{"compound": "Bi3TeCl7", "space_group": "P3m1", "method": "r2SCAN+rVV10", "calculated least direct gap with spin-orbit coupling [eV]": 2.10}